| formula | space group | system | method | remark | result |
|---|---|---|---|---|---|
| hexagonal ZnCuY | P$\bar{6}$2m, #189 | (10$\bar{1}$0) slab, t$_{film}$ = 12.2 Å | r²SCAN+SOC | - | computed band gap 0.00 eV |
| CdO | Fm-3m | Na substituting for Cd, 3.7% Na | DFT-r2SCAN | - | near-Fermi-level density of states (DOS, window half-width ≈ 0.4 eV) 0.397 states/eV per atom |
| tetragonal Rh$_{4}$ZrSc$_{5}$ | P4/mmm, #123 | - | PET-OMat-S (machine-learned potential) | - | polycrystalline shear modulus in the Voigt-Reuss-Hill approximation 54.32 GPa; VRH-averaged elastic modulus E 139.9 GPa; elastic constant C$_{11}$ 209.7 GPa; elastic constant C$_{12}$ 68.29 GPa; elastic constant C$_{13}$ 67.93 GPa; elastic constant C$_{33}$ 167.8 GPa |
| tetragonal Zn$_{5}$Cu$_{4}$Ag | P4/mmm, #123 | - | DFT-PBEsol | - | lowest ω$_{opt}$(Γ) (< 0 if imaginary) 61.93 cm-1 |
| trigonal Y$_{3}$Sb$_{2}$S | P$\bar{3}$m1, #164 | (10$\bar{1}$0) slab, t$_{film}$ = 10.8 Å | DFT-HSE06 | - | computed band gap 0.00 eV |
| tetragonal RhTi$_{2}$ | I4/mmm, #139 | (110) slab, t$_{film}$ = 10.7 Å | OFR2 | doubtful: it includes the strain energy of another functional's geometry | surface energy 2.28 J m⁻² |
| tetragonal NiAsO$_{4}$ | I4$_{1}$md, #109 | - | DFT-HSE06 | - | computed band gap 1.18 eV |
| tetragonal AlCd$_{2}$AgSe$_{4}$ | I$\bar{4}$2m, #121 | (100) slab, t$_{film}$ = 15.0 Å | DFT-PBEsol | - | surface energy 0.56 J m⁻² |